Simulation summary

Task: estimate the GFN1-xTB (tight binding) result for wurtzite SiGe (under 4 GPa pressure).
Answer: enthalpy relative to the zinc blende structure 12.92 meV/atom

Task: estimate the r2SCAN result for SnGe (space group P6₃/mmc) (under 6 GPa pressure) (remark: doubtful: it includes the strain energy of another functional's geometry).
Answer: enthalpy relative to the zinc blende structure 102.7 meV/atom